Simulation summary

1. monoclinic Fe₄NiPd₃ (space group C2/m): r²SCAN+rVV10 DOS within ~0.2 eV of EF 0.677 states/eV per atom, degree of spin polarisation around EF -59.33 %, largest single-site spin moment (m_max) 3.237 μB
2. FeNi5Pt (space group Imm2): PBEsol average distance from Pt to its 12 nearest neighbors 2.583 Å
3. Y2Ir3Ga (space group P63/mmc), Si substituting for Ga, 1 in 6: r²SCAN DOS within ~0.4 eV of EF 0.539 states/eV per atom
4. Fe₂MnNi₂Pd, (110) film, thickness: approx. 7 Å, indexing: ordered cell, substitution: Co for outermost Mn: HSE06 DOS within ~0.2 eV of EF 0.271 states/eV per atom, degree of spin polarisation around EF -27.35 %, largest single-site spin moment (m_max) 3.796 μB
5. orthorhombic Al₅SrZn₂(100) surface (space group Immm), 10.4 Å thick layer: vdW-DF (remark: doubtful: it includes the strain energy of another functional's geometry) surface energy γ 0.69 J/m²
6. Ba3SrMg8 (space group R3m): TM DOS within ~0.4 eV of EF 0.885 states/eV per atom
7. K2CuVS4 (space group Fddd), (100) surface, 4.0 Å film: PBEsol EA 3.75 eV
8. monoclinic InLiO₆Si₂(001) surface (space group C2/c), 7.6 Å thick layer: SevenNet-0 (machine-learned potential) (remark: doubtful: the cell's symmetry or starting geometry may have kept it from a lower structure) surface energy γ 1.27 J/m²
9. ZrCuAl (space group P-6m2), (11-20) surface, 4.2 Å film: WC DOS within ~0.4 eV of EF 1.103 states/eV per atom
10. tetragonal Cl₅CoCs₃ (space group I4/mcm), Br replacing Cl (Br_Cl) (next to 1 Co), 1/20 substitution: r²SCAN total magnetization of the cell 12 μB, largest single-site spin moment (m_max) 2.543 μB
11. triclinic AuO₈RbS₂ (space group P-1), neutral interstitial Au (Auᵢ), 36-atom simulation cell: HSE06 theoretical largest gap near EF 2.120 eV, theoretical electronic gap between occupied and empty levels 2.103 eV, total magnetization of the cell 1 μB, largest single-site spin moment (m_max) 0.543 μB
12. laurionite-type HIOPb(010) surface, 6.3 Å thick layer: sX-LDA theoretical VBM–CBM gap 3.38 eV
13. half-Heusler CoSnTa, Hf replacing Ta (Hf_Ta), 1/8 substitution: r²SCAN cell parameter a 5.940 Å, average distance from the impurity site to the 4 nearest atoms 2.624 Å, change in cell volume per atom 0.928 %
14. trigonal CoCu₃Ni₄(11-20) surface (space group P3m1), 4.9 Å thick layer: SOGGA magnetic moment 0.54 μ_B/atom
15. hexagonal Mg₁₄NiSn (space group P-6m2): HISS DOS within ~0.4 eV of EF 0.293 states/eV per atom
16. monoclinic HOSeY(010) surface (space group P2₁/m), 5.9 Å thick layer: r²SCAN EA 2.23 eV
17. TiPo (space group P63/mmc), (11-20) surface, 7.4 Å film: LDA DOS within ~0.4 eV of EF 1.210 states/eV per atom
18. monoclinic S₁₀Sn₄Zr (space group C2/m), sheet, 1-layer: r²SCAN+D3(BJ) EA 5.67 eV
19. Sc2IrAl (space group P4/mmm), (110) surface, 11.6 Å film: r²SCAN+rVV10 workfunction 4.13 eV
20. tetragonal Ga₂In₂Mg (space group P4/mbm), Tl replacing In (Tl_In), 1/12 substitution: HSE06 (remark: doubtful: it includes the strain energy of another functional's geometry) ΔE_sub 0.19 eV
21. anatase (O₂Ti), (101) surface plane, 10.5 Å thick layer: HSE06 average nearest-neighbour interatomic distance 1.854 Å, vertical distance between the film's topmost and bottommost nuclei 9.270 Å, shortest interatomic distance d_min 1.766 Å
22. tetragonal GaNiSc₂ (space group P4/mmm), neutral Ni on the Ga site (Ni_Ga), relative to the pure elements, supercell of 32 atoms: r²SCAN+rVV10 formation enthalpy 0.59 eV
23. monoclinic GeO₃Sn (space group P2₁/c), sheet, 2 layers thick: HSE06 electron effective mass 0.64 m0
24. hexagonal HfSi₂ (space group P6₂22): PBEsol DOS within ~0.2 eV of EF 0.353 states/eV per atom